The Zr_{i}⁰ defect in zirconium oxide Zr4O in #148 (30-atom cell, Zr-rich) was studied in HSE06 hybrid DFT (remark: doubtful: it includes the strain energy of another functional's geometry), where its formation energy equals 3.38 eV.

A neutral In vacancy (12-fold site) in CaPt2In7 in I4/mmm (30-atom cell, from the pure elements) was studied in vdW-DF-cx (remark: doubtful: it includes the strain energy of another functional's geometry), where its formation energy equals 1.32 eV.

Within AM05, the V_{Zn}⁰ defect (next to 1 Co, 1 Mg and 12 Zn) in intermetallic MgCoZn11 in #2 (26-atom cell, from the pure elements) (remark: doubtful: it includes the strain energy of another functional's geometry) is found to have a formation energy of 0.72 eV.

Within PET-OMat-S (machine-learned potential), the V_{Sn}⁰ defect (next to 6 Ag, 2 In and 4 Sn) in intermetallic Au2Ag7InSn2 in #38 (36-atom cell, from the pure elements) is found to have a formation energy of -0.25 eV.

The V_{Zn}⁰ defect (site 1 of 3) in intermetallic SrAg6Zn6 in #12 (26-atom cell, from the pure elements) was studied in optB86b-vdW (remark: doubtful: it includes the strain energy of another functional's geometry), where its formation energy equals 0.86 eV.

The Hf_{Ir}⁰ defect in intermetallic Ca2HfIr3 in #194 (36-atom cell, from the pure elements) was studied in HSE06 hybrid DFT (remark: doubtful: it includes the strain energy of another functional's geometry), where its formation energy equals 1.82 eV.

The V_{Mg}⁰ defect (8-fold site) in intermetallic Mg3ZrPd4 in #123 (32-atom cell, from the pure elements) was studied in r2SCAN meta-GGA, where its formation energy equals 2.30 eV.

Within PET-OMat-S (machine-learned potential), a neutral Sr vacancy in SrCoGe2 in R-3m (32-atom cell, from the pure elements) is found to have a formation energy of 2.48 eV.

Within SOGGA, the V_{Mg}⁰ defect (next to 12 Mg) in intermetallic Mg3Zr in #123 (48-atom cell, Zr-rich) is found to have a formation energy of 1.10 eV.

The v_{Na}⁰ defect (site 2 of 3) in sodium vanadium bromide Na3VBr6 in #5 (30-atom cell, from the pure elements) was studied in r2SCAN meta-GGA, where its formation energy equals 3.83 eV.

Within vdW-DF3-opt2, the V_{Te}⁰ defect in ordered Cs1.5Rb0.5Te in #115 (24-atom cell, from the pure elements) is found to have a formation energy of 3.52 eV.

Within HSE06 hybrid DFT, the V_{In}⁰ defect in CaInO2Cl in #12 (30-atom cell, from the pure elements) (remark: doubtful: it includes the strain energy of another functional's geometry) is found to have a formation energy of 8.67 eV.

Within r2SCAN meta-GGA, the V_{O}⁰ defect in strontium titanium tantalum oxide Sr2TiTaO6 in #225 (30-atom cell, from the pure elements) is found to have a formation energy of 6.84 eV.

Within r2SCAN+D3(BJ)-ATM, a neutral Te vacancy (site 4 of 7) in Zn8STe7 in R3m (48-atom cell, from the pure elements) (remark: doubtful: it includes the strain energy of another functional's geometry) is found to have a formation energy of 3.86 eV.

Within r2SCAN+rVV10, the Ga_{Ni}⁰ defect in nickel gallium aluminum oxide NiGaAlO4 in #74 (28-atom cell, from the pure elements) (remark: not the ground state) is found to have a formation energy of 0.40 eV.

Within r2SCAN meta-GGA, the Nb_{Ta}⁰ defect (site 1 of 3) in intermetallic Ta5NbMo6 in #71 (24-atom cell, from the pure elements) is found to have a formation energy of 0.12 eV.

Within HSE06 hybrid DFT, a neutral O interstitial in Pd5CuAl6 in P2/m (24-atom cell, from the pure elements) (remark: doubtful: it includes the strain energy of another functional's geometry) is found to have a formation energy of -1.12 eV.

A neutral Sr vacancy (site 1 of 2) in Sr2TlInI6 in R3 (30-atom cell, from the pure elements) was studied in PET-OMat-S (machine-learned potential), where its formation energy equals 4.53 eV.

The Cr_{Al}⁰ defect (next to 12 Al) in intermetallic CrAl7 in #225 (32-atom cell, Al-rich) was studied in DFT (PBEsol), where its formation energy equals -0.57 eV.

A neutral Mg-on-Al antisite in MgAg6Al in P4/mmm (32-atom cell, from the pure elements) was studied in HSE06 hybrid DFT (remark: doubtful: it includes the strain energy of another functional's geometry), where its formation energy equals -0.33 eV.

The Nb_{i}⁰ defect in niobium tungsten iridium oxide NbWIrO9 in #143 (36-atom cell, from the pure elements) was studied in r2SCAN meta-GGA (remark: doubtful), where its formation energy equals -9.23 eV.

Within DFT (PBEsol), the H_{i}⁰ defect in intermetallic BaAu2GaAl in #119 (25-atom cell, from the pure elements) is found to have a formation energy of -0.20 eV.

The H_{i}⁰ defect in sodium mercury bismuth fluoride NaHgBiF6 in #143 (27-atom cell, from the pure elements) was studied in HSE06 hybrid DFT (remark: doubtful: it includes the strain energy of another functional's geometry), where its formation energy equals 0.91 eV.

A neutral Ru-on-Ir antisite in La2RuIrP2O2 in P-4m2 (32-atom cell, from the pure elements) was studied in BEEF-vdW (remark: doubtful: it includes the strain energy of another functional's geometry), where its formation energy equals -0.18 eV.

Within SCAN, the V_{Nb}⁰ defect in Nb2BGe in #194 (32-atom cell, from the pure elements) (remark: doubtful: it includes the strain energy of another functional's geometry) is found to have a formation energy of 4.75 eV.

Within HSE06 hybrid DFT, a neutral Pb vacancy (next to 4 S and 2 Se) in Pb3Sn2SSe4 in I4/mmm (30-atom cell, from the pure elements) (remark: doubtful) is found to have a formation energy of 1.85 eV.

Within HSE06 hybrid DFT, the V_{Te}⁰ defect (site 1 of 3) in tungsten molybdenum telluride WMo2Te6 in #187 (36-atom cell, from the pure elements) (remark: doubtful: it includes the strain energy of another functional's geometry) is found to have a formation energy of 3.08 eV.

Within HSE06 hybrid DFT, the V_{S}⁰ defect in Y6As3TeS2 in #12 (36-atom cell, from the pure elements) (remark: doubtful: it includes the strain energy of another functional's geometry) is found to have a formation energy of 4.65 eV.

Within r2SCAN meta-GGA, the V_{O}⁰ defect in scandium tin oxide Sc3SnO in #221 (35-atom cell, from the pure elements) is found to have a formation energy of 5.88 eV.

The Ru_{Nb}⁰ defect in intermetallic Nb2RuIr9 in #123 (48-atom cell, from the pure elements) was studied in HSE06 hybrid DFT (remark: doubtful: it includes the strain energy of another functional's geometry), where its formation energy equals 3.37 eV.

Within HSE06 hybrid DFT, the Si_{Cu}⁰ defect (12-fold site) in scandium copper silicide ScCu6Si2 in #123 (36-atom cell, from the pure elements) (remark: doubtful: it includes the strain energy of another functional's geometry) is found to have a formation energy of -0.59 eV.

Within PET-OMat-S (machine-learned potential), the Ir_{Mg}⁰ defect (next to 3 Ir and 5 Rh) in intermetallic Mg4IrRh3 in #166 (32-atom cell, from the pure elements) is found to have a formation energy of 0.35 eV.